Calculated properties

DFT-LDA run on ordered Ga0.5Al0.5P0.5As0.5 in R3m finished: electron band mass = 0.12 m₀
DFT (PBE) run on ordered Si0.5Ge2.5N4 in I-4 finished: electron band mass = 0.24 m₀
LAK run on CdSnO3 (cadmium metastannate) in C2/m, -3% equibiaxial strain in (001) finished: electron band mass = 0.22 m₀
DFT (PBEsol) run on GeSn5N8 in Pm (remark: doubtful: the gap is so narrow that the bands may be inverted) finished: electron band mass = 0.11 m₀